The 36 Ga atoms in amorphous indium gallium zinc oxide with an atomic ratio of In:Ga:Zn = 1:2:1 (defect-free, melt-quenched sample 3) was studied in r2SCAN (remark: not checked against measurements; a learned potential made the glass), where its mean initial-state Ga 1s binding-energy shift (of the 24 bonded to 4 O, relative to the mean of all) equals -0.03 eV and its mean initial-state Ga 1s binding-energy shift (of the 11 bonded to 5 O, relative to the mean of all) equals 0.11 eV.
Within r2SCAN, a V_Al-H_i pair in corundum (Al2O3) (charge -2, atom: O with 1 H at 0.99 Å and 3 Al at 1.87 to 1.99 Å, 1.0 Å from the defect) is found to have a Bader charge of O (ground state) of -1.57 e and a change in the Bader charge of O (from the perfect crystal) of 0.10 e.
Within r2SCAN, an Al_Si-Ni_i pair in Si (lowest-energy configuration for each charge state) is found to have a lowest principal value of the elastic dipole (positive if it expands the crystal) (charge -1, Fermi level at the valence band top) of 3.6 eV, a middle principal value of the elastic dipole (positive if it expands the crystal) (charge -1, Fermi level at the valence band top) of 5.5 eV and a highest principal value of the elastic dipole (positive if it expands the crystal) (charge -1, Fermi level at the valence band top) of 7.2 eV.
P at the Σ5 (210)[001] symmetric tilt grain boundary in fcc Rh (substituting for Rh 1.1 Å from the boundary plane, one solute atom per 0.81 nm²) was studied in r2SCAN (remark: this method missed its lab check), where its segregation energy from a substitutional site in bulk Rh (negative if bound) equals -1.77 eV.
the gas-phase reaction SiH(OMe)3 → SiH(OMe)2 + OMe was studied in ωB97M-V//PBE0-D3(BJ) in PySCF (remark: not checked against measurements), where its bond dissociation enthalpy at 298 K equals 508.2 kJ/mol.
Within RPBE//r²SCAN+rVV10, the reaction Cl(g) → Cl(surface) on bare Cu(110) following chlorine adsorption, 8.4 × 10¹⁴ cm⁻² Cl added (surface unit cell of 0.72 nm²) (remark: r2SCAN+rVV10 missed its lab check) is found to have a mean reaction energy (from zero up to this coverage) of -2.77 eV.
Mo_Ga in GaN (N↑ − N↓ equivalent to 0 μB at q = +3 and 1 μB at q = +2) was studied in DD-r²SCAN (remark: such values missed their lab check), where its emission width at 0 K (electron capture at charge +3) equals 0.47 eV.
BuNH2 adsorbed on Co(0001), with a full layer of H in fcc hollows (coverage 1.19 × 10¹⁴ cm⁻², molecular state) was studied in rev-vdW-DF2 (remark: not checked against measurements), where its adsorption energy (negative if bound) equals -0.50 eV.